Within HSE06, CaPbAl4O8 (Imm2) is found to have a calculated E_g (direct) of 5.25 eV and a bandgap calculated with spin–orbit coupling (SOC) of 4.73 eV. tetragonal Cu2MgSnTe4 (I-4, tetragonal) was studied in r2SCAN+rVV10, where its total magnetic moment per atom equals 0.0 Bohr magnetons per atom. The (111) facet of cubic Ti3Sn (Pm-3m, cubic) was studied in r2SCAN, where its workfunction equals 4.2 eV. Within the RPA on formation and cohesion (on r2SCAN's orbitals), rhombohedral BaSiF6 (R-3m, rhombohedral) is found to have a formation energy in the random phase approximation of -3.78 eV per atom and an E_coh (RPA) of 5.11 eV per atom. As measured, it has a formation enthalpy of -677.42 kcal/mol. The (103) surface of In2TeS2 (I41md) was studied in r2SCAN+rVV10, where its surface energy per unit area equals 0.6 J m⁻². Within r2SCAN+rVV10, hexagonal LaCl3 (P63/m) (no spin) is found to have a volume per atom of 26 Å^3/atom. Within r2SCAN, Pd2Se3 (Pmmn) is found to have a formation energy of -0.3 eV per atom. stannite Cu2CdSiTe4 (I-42m, tetragonal) was studied in r2SCAN+rVV10, where its B_0 equals 57 GPa. Within HSE06, norbergite (Mg3SiO4F2) is found to have a calculated bandgap of 7.2 eV. triclinic YFeW2O8 (P-1, triclinic) was studied in r2SCAN+U, where its formation energy equals -2.5 eV per atom. Within r2SCAN+DMFT at 600 K with a fixed double counting, paramagnetic, tetragonal TaMnPt6 (P4/mmm, tetragonal) is found to have a paramagnetic DMFT band gap of 0.0 eV, a largest unscreened (instantaneous) local moment along one axis within DMFT of 4.20 μB and a largest PM-state long-lived site magnetic moment along one axis calculated with DMFT of 4.12 μB. Within r2SCAN+U+rVV10, orthorhombic PtVO4 (Cmmm, orthorhombic) is found to have a largest atom-resolved magnetic moment of 0.83 μB, a saturation magnetisation μ_0M_s of 0.00 T and a FM stabilisation energy against the most favourable competing order of -17 meV per magnetic atom. The (201) facet of monoclinic AgSbTe (C2/m, monoclinic) was studied in r2SCAN+rVV10, where its surface energy per unit area equals 0.4 J m⁻². Within r2SCAN, Fe3Au (P4/mmm) is found to have a volume per atom of 13 Å^3/atom. Within r2SCAN, orthorhombic ErFe2Co3 (Cmmm, orthorhombic) (remark: 4f moments left out) is found to have a largest atom-resolved magnetic moment of 2.89 μB, a saturation magnetisation μ_0M_s of 1.38 T, a magnitude of the spin polarization at the Fermi level of 47 % and a FM stabilisation energy against the most favourable competing order of 136 meV per magnetic atom. triclinic Li5Ni3Mn2O10 (P-1, triclinic) was studied in r2SCAN+U, where its density equals 4.70 g/cc and its energy above the lowest-energy combination of other phases equals 20 meV per atom.